{"compound": "AgPdZr2F11(1 1 -1) surface", "space_group": "C2/m", "system": "PdF2-terminated, with F beneath, from the bulk band edges", "method": "r²SCAN", "EA [eV]": 5.53}
{"compound": "YAgTeS(0001) surface", "space_group": "R-3m", "system": "Ag-terminated, with Te beneath, from the bulk band edges", "method": "HSE", "EA [eV]": 2.75}
{"compound": "TiVO4", "space_group": "C2/m", "system": "(010) surface, ending in TiVO4 over TiVO4, from the bulk band edges", "method": "r²SCAN+U", "EA [eV]": 4.60}
{"compound": "Ba3MgSb2O9(0001) surface", "space_group": "P63/mmc", "system": "terminated by half a plane of Mg, with BaO3 beneath, from the bulk band edges", "method": "r²SCAN", "EA [eV]": 1.04}
{"compound": "W3MoSe4S4(0001) surface", "space_group": "P-6m2", "system": "Se-terminated, with W beneath, from the bulk band edges", "method": "HSE", "EA [eV]": 4.14}
{"compound": "YAgTe2(1 0 0) surface", "space_group": "P-421m", "system": "Te-terminated, with YAg beneath, from the bulk band edges", "method": "r²SCAN+rVV10", "EA [eV]": 4.58}
{"compound": "BaSc2Si3O10", "space_group": "P21/m", "system": "(130) surface, ending in O over O and O, from the bulk band edges", "method": "r²SCAN", "EA [eV]": 2.16}
{"compound": "Ag(AsF6)F(0 0 1) surface", "space_group": "Pnma", "system": "terminated by 2 F, with F, As (out of AsF2), F, 2 F (out of AsF2) and F beneath, from the bulk band edges", "method": "r²SCAN", "remark": "The electron affinity lies outside the usual range, so it may be wrong", "EA [eV]": 9.61}
{"compound": "SrTiO3(0 0 1) surface", "space_group": "P21/m", "system": "O-terminated, with Sr beneath, from the bulk band edges", "method": "r²SCAN", "EA [eV]": 1.56, "experiment": "SrTiO3 (perovskite, Pm-3m): electron affinity = 4.1 eV"}
{"compound": "CdS", "space_group": "P63mc", "system": "(11-20) surface, ending in CdS over CdS, from the bulk band edges", "method": "r²SCAN+rVV10", "EA [eV]": 4.77, "experiment": "CdS (wurtzite, P63mc): electron affinity = 4.73 eV"}
{"compound": "Sr3Cr2MoO9(10-11) surface", "space_group": "P-3m1", "system": "terminated by half a plane of SrO, with CrO2, SrO and MoO2 beneath, from the bulk band edges", "method": "r²SCAN+U", "EA [eV]": 3.16}
{"compound": "Cd4Te2SeS", "space_group": "I-42m", "system": "(110) surface, ending in Cd2SeS over Cd2Te2, from the bulk band edges", "method": "HSE", "EA [eV]": 4.45}
{"compound": "pyrite-type GeN2(1 1 0) surface", "system": "N-terminated, with Ge2N2 beneath, from the bulk band edges", "method": "r²SCAN", "EA [eV]": 3.05}
{"compound": "MgGa2TeO6(1 1 -1) surface", "space_group": "C2/c", "system": "GaO-terminated, with MgO beneath, from the bulk band edges", "method": "HSE", "EA [eV]": 2.63}
{"compound": "BaAg2CuV2O8(0 1 0) surface", "space_group": "P-1", "system": "O-terminated, with O, Ag and AgVO beneath, from the bulk band edges", "method": "r²SCAN", "EA [eV]": 5.41}
{"compound": "YMoN3(0 1 0) surface", "space_group": "C2/c", "system": "terminated by 2 N, with Y beneath, from the bulk band edges", "method": "r²SCAN", "EA [eV]": 3.93}
{"compound": "RbGd2CuS4(1 3 0) surface", "space_group": "Cmcm", "system": "terminated by half a plane of Cu, with Rb beneath, from the bulk band edges", "method": "HSE", "EA [eV]": 2.83}
{"compound": "Zn2SnGeP4(1 1 0) surface", "space_group": "I-4", "system": "P-terminated, with ZnGe beneath, from the bulk band edges", "method": "HSE", "EA [eV]": 3.86}
{"compound": "Y2As4O9(0 1 0) surface", "space_group": "P-1", "system": "YO-terminated, with AsO beneath, from the bulk band edges", "method": "HSE", "EA [eV]": 2.05}
{"compound": "KCN", "space_group": "Pmmn", "system": "(100) surface, ending in half a plane of KCN over KCN, from the bulk band edges", "method": "r²SCAN", "EA [eV]": 0.63}
{"compound": "RuSbTe(0 0 1) surface", "space_group": "P21", "system": "Te-terminated, with Sb beneath, from the bulk band edges", "method": "r²SCAN", "EA [eV]": 3.83}
{"compound": "BaNd2PtO5(0 0 1) surface", "space_group": "P4/mbm", "system": "terminated by half a plane of O, with Nd2O beneath, from the bulk band edges", "method": "r²SCAN", "remark": "4f levels left out", "EA [eV]": 2.48}
{"compound": "Bi3GaO6(1 1 0) surface", "space_group": "Cmc21", "system": "O-terminated, with Bi, O and Ga beneath, from the bulk band edges", "method": "r²SCAN", "EA [eV]": 2.69}
{"compound": "SnO(1 3 0) surface", "space_group": "Pmn21", "system": "SnO-terminated, with SnO beneath, from the bulk band edges", "method": "HSE", "EA [eV]": 2.78, "experiment": "SnO (P4/nmm): electron affinity = 3.8 eV (printed film about 4 nm thick, UPS)"}